DFT (r2SCAN) run on CaRu4Ge4Sb2 (I-42m), no spin finished: calculated band gap = 0.25 eV
r2SCAN+D4 run on HgAsO3 (P-31m) finished: formation energy = -1.09 eV per atom
r2SCAN+rVV10 with independent particles and HSE06's gap, where absorption reaches 1 per μm run on Cs2BaBr4 (I-42d), gap: HSE06, wavelength: 589, thickness: 500 finished: photon energy at which absorption reaches 1 per μm = 5.62 eV
DFT (r2SCAN) run on Cr3MnB2 (Fdd2) finished: bulk modulus = 231 GPa